Br5 Hg2 K2 (C2/m) | r²SCAN+rVV10 | K 3p PDOS per atom integrated over occupied states: 6.0 | potassium 3p band centre (filled states only, Fermi level at zero): -14.12 eV | Hg 5d PDOS per atom integrated over occupied states: 10 | mercury 5d band centre (filled states only, Fermi level at zero): -7.03 eV | Br 4p PDOS per atom integrated over occupied states: 5.6 | bromine 4p band centre (filled states only, Fermi level at zero): -3.29 eV